Calculated properties

crystal	symmetry	functional	density [g/cm^3]	formation energy ΔE<sub>cp</sub> relative to the most competing phases [meV atom⁻¹]	cohesive energy [eV/atom]	DOS at the Fermi level [per eV per atom]
La<sub>2</sub>VTe<sub>5</sub>	Pbam	r²SCAN+rVV10	6.72	85	4.54	0.29
Sc<sub>2</sub>SiTe<sub>5</sub>	P4/mmm	r²SCAN+rVV10	5.71	325	3.85	0.36
La<sub>2</sub>Yb<sub>2</sub>Te<sub>5</sub>	Pnma	r²SCAN+rVV10	7.16	59	4.63	0.60
PdCu<sub>2</sub>Sb<sub>2</sub>	P6<sub>3</sub>/mmc	r²SCAN+rVV10	8.77	50	3.82	0.32